crystal, case, method, remark, result
the reaction SiHCl3* → SiHCl2* + Cl* on Ni/Si-terminated NiSi(111) precovered with 1.9 Me-amd per nm², "1.54 nm² cell, Me-amd: N,N'-dimethylacetamidinate", r2SCAN+rVV10//rev-vdW-DF2, "not checked against measurements; the layer rearranges into a higher form than its reference, and a lower one may exist; the search may have missed a lower arrangement of the layer", reaction energy (each species adsorbed separately) -1.04 eV
the reaction CH3OH* → CH3O* + H* on Ru(0001) precovered with 0.6 cymene per nm², "1.59 nm² cell, cymene: p-cymene", RPBE//rev-vdW-DF2, any barrier to entering the layer is left out, energy of the transition state relative to the gas-phase reactant 0.76 eV
surface reaction H2O2(ads) → 2 OH(ads) on Rh(111) with CO preadsorbed at a coverage of 9.9 nm⁻², 1.01 nm² of surface per periodic cell, harmonic transition-state theory on RPBE//rev-vdW-DF2, "the reactant is unbound in this method, so this means little", log10 of the forward rate constant in s⁻¹ (200 °C) 9.4; log10 of the forward rate constant in s⁻¹ (300 °C) 9.9; log10 of the forward rate constant in s⁻¹ (400 °C) 10.2
amorphous InGaZnO4 with an amorphous Al2O3 overlayer, O atom (bonded to 1 Al at 1.76 Å and 2 In at 2.00 to 2.15 Å; 4.5 Å from the defect's centre; 2.0 Å into the amorphous InGaZnO4 from the interface) at an O vacancy with added 2 Cl (charge +2; 1.2 Å into the amorphous InGaZnO4 from the interface) in a stack, r2SCAN ΔSCF on HSE06 geometries, atoms' shifts narrowly missed their lab check; one small model of the interface; includes a wider rearrangement of the stack, core-level O 1s binding-energy shift (relative to the mean line inside the amorphous InGaZnO4 without the defect) -0.25 eV